Calculated properties

## KTaO3 perovskite, (110) film at -2% biaxial strain, space group Cmmm, pseudocubic axes a ≤ b
PBEsol on r2SCAN+rVV10 geometries results
remark: not checked against measurements
mean Born effective charge of K along a: 1.15 e
mean Born effective charge of K along b: 1.15 e
mean Born effective charge of K along c: 1.16 e
mean Born effective charge of Ta along a: 8.69 e
mean Born effective charge of Ta along b: 8.69 e
mean Born effective charge of Ta along c: 8.82 e